Computed values

PBE0@PBE predicts that SnSi2O6 (C222) has a calculated min. direct gap of 5.755 eV.
PBE+D3(BJ) predicts that 1T-tin(IV) selenide (under +4.5% shear between [11-20] and [1-100]) has a strain energy of 6.082 meV atom⁻¹ and a tangential stress of 1.701 GPa.